DFT results

- Rh3Sb2As2 (space group P2_1/c): DFT-r2SCAN mean Bader atomic volume of rhodium 17.3 Å^3, mean Bader atomic volume of antimony 22.1 Å^3, mean Bader atomic volume of arsenic 19.2 Å^3
- Sr2Ir3AuGa4 (space group P-4m2), 193Ir Mössbauer parameters: DFT-r2SCAN mean IS (vs. metallic Ir) 0.66 mm/s
- La3Mo4O16F (space group P-1): DFT-r2SCAN calculated rate of change of the minimum vertical gap with the natural logarithm of volume -0.18 eV, incompressibility K 63.7 GPa
- TlAgB2Br8 (space group R-3): r2SCAN shifted to the HSE06 gap + SOC energy at which direct absorption first reaches 1 per micrometre 4.58 eV, calculated onset energy in excess of the band gap Eg 0.18 eV, energy at which direct absorption first reaches 10 per micrometre 4.79 eV, direct absorption coefficient at 589 nm 0.00 per μm, photovoltaic efficiency limit of a 0.5 μm film from direct optical transitions 0.0 %
- vanadium dioxyfluoride (space group Cc): DFT-r2SCAN volume per atom 12.4 Å³ per atom
- Al4GeS4 (space group Pa-3): DFT-r2SCAN S 3p-band center vs. VBM (occupied states) -3.08 eV
- GaAl2Ge (space group R3m): DFT-r2SCAN bare intraband plasma frequency ħω_p 6.73 eV, smallest eigenvalue of the unscreened plasma frequency tensor 6.38 eV, lowest plasmon energy ħω_pl 15.07 eV, plasmonic FOM (−Re ε/Im ε) at 633 nm 0.41, fraction of incident sunlight absorbed by an opaque specimen 31 %, visible light transmission (VLT) through a 10 nm film 12 %
- C6H8B2O4 (space group P-1): r2SCAN+rVV10 calculated energy gap 3.32 eV
- La2YHfAs4 (space group P2/m): r2SCAN+rVV10 real permittivity ε′ at 633 nm 11, ε2 at 633 nm 9.1
- C14H10O4N2 (space group P-1): DFT-HSE06 calculated lowest direct bandgap 3.04 eV, calculated band gap in the presence of spin-orbit coupling 2.78 eV
- LiTlInI3 (space group P2_1/m): r2SCAN+rVV10 energy above the convex hull 49 meV atom⁻¹, cohesive energy 2.65 eV per atom, ρ 4.88 g/cm³, energy of formation including the spin-orbit interaction -0.782 eV per atom
- Hf2BiP (space group P6_3/mmc): DFT-r2SCAN formation energy per atom -0.91 eV per atom
- LaZnAl (space group Pnma): DFT-r2SCAN average interband contribution to Im(ε) in the 800–2500 nm range 39
- Ta2VPtN (space group P4/mmm): DFT-r2SCAN optical absorption per unit volume of a small spherical particle in water between 400 and 700 nm 12 μm²/μm³, optical absorption per unit volume of a small spherical particle in water between 700 and 1350 nm 5.6 μm²/μm³
- CuMgTi(PO4)3 (space group R3c): DFT-r2SCAN stiffness coefficient c11 245 GPa, stiffness coefficient c12 108 GPa, stiffness coefficient c13 83.5 GPa, stiffness coefficient c33 201 GPa, stiffness coefficient c44 60.8 GPa, stiffness coefficient c14 0.1 GPa
- Cs2ZrBr5Cl (space group I4mm): r2SCAN+rVV10 energy above the convex hull 2 meV atom⁻¹, cohesive energy 3.81 eV per atom, ρ 4.27 g/cm³
- Ca3WN4 (space group Pmn2_1): DFT-r2SCAN Bader partial charge averaged over Ca sites 1.48 e, Bader partial charge averaged over W sites 2.39 e, Bader partial charge averaged over N sites -1.71 e
- W2Ru5SiB2 (space group P4/mbm): DFT-r2SCAN Bader partial charge averaged over W sites 0.95 e, Bader partial charge averaged over Ru sites -0.45 e, Bader partial charge averaged over Si sites 0.75 e, Bader partial charge averaged over B sites -0.21 e
- InAsSe3 (space group Cmc2_1): r2SCAN+rVV10 Bader partial charge averaged over In sites 1.20 e, Bader partial charge averaged over As sites 0.62 e, Bader partial charge averaged over Se sites -0.61 e
- Zr4CuInC2 (space group P-6m2): DFT-r2SCAN resistivity × MFP, worst axis 49.1 ×10⁻¹⁶ Ω m²
- NbPt6Ag (space group P4/mmm): DFT-r2SCAN DOS(EF) 0.77 per eV per atom
- Sc2Zr4N3S3 (space group C2/c): DFT-r2SCAN Bader partial charge averaged over Sc sites 1.67 e, Bader partial charge averaged over Zr sites 1.74 e, Bader partial charge averaged over N sites -1.99 e, Bader partial charge averaged over S sites -1.44 e
- NiPd4Al (space group Cmmm): DFT-r2SCAN stiffness coefficient c11 240 GPa, stiffness coefficient c12 160 GPa, stiffness coefficient c13 124 GPa, stiffness coefficient c22 215 GPa, stiffness coefficient c23 165 GPa, stiffness coefficient c33 240 GPa
- Cu6Zn8Si (space group R-3): DFT-r2SCAN plasma energy 5.79 eV, √⟨v_F²⟩ 8.60 ×10⁵ m/s, figure of merit ρ0λ 13.7 ×10⁻¹⁶ Ω m², min. plasma freq. 4.95 eV, maximum Drude plasma frequency 6.17 eV, ρλ along the most favorable axis 12.6 ×10⁻¹⁶ Ω m²
- BaSr2Fe2O6 (space group I4/mmm): r2SCAN+U m*_DOS (electrons) 1.1 m₀, 300 K effective density of conduction-band states NC 2.8e+19 per cm³, CB1–CB2 separation within the CBM spin channel 0.63 eV, hole effective mass mp* 1.3 m₀, hole density-of-states effective mass 5.7 m₀, effective density of states in the valence band at 300 K 3.4e+20 per cm³
- YAgIn (space group P-6m2): DFT-r2SCAN hyperbolic bandwidth 0.00 eV, average interband contribution to Im(ε) in the 800–2500 nm range 19
- Fe7Ti5O18 (space group P1): DFT-HSE06 largest absolute integrated magnetization in any Fe atomic sphere 3.98 μ_B, largest absolute integrated magnetization in any O atomic sphere 0.12 μ_B
- Sr5Ca3 (space group P4/mmm): DFT-r2SCAN calculated energy gap 0.00 eV
- Zr3Ru2Pt (space group P4/mmm): DFT-r2SCAN reflection dip wavelength λ_dip 410 nm, minimum reflectance of the dip 43 %
- HfRh4Zn2In (space group P4/mmm): DFT-r2SCAN D(EF) with spin-orbit interaction 0.18 per eV per atom
- Ba2Pd4SbAs3 (space group P-4m2): DFT-r2SCAN plasma energy 3.74 eV, √⟨v_F²⟩ 4.63 ×10⁵ m/s, figure of merit ρ0λ 18.5 ×10⁻¹⁶ Ω m², min. plasma freq. 1.54 eV, maximum Drude plasma frequency 4.45 eV, ρλ along the most favorable axis 13.3 ×10⁻¹⁶ Ω m²
- Sr3HfGe2O9 (space group P-3m1): DFT-r2SCAN Bader partial charge averaged over Sr sites 1.62 e, Bader partial charge averaged over Hf sites 2.66 e, Bader partial charge averaged over Ge sites 2.56 e, Bader partial charge averaged over O sites -1.41 e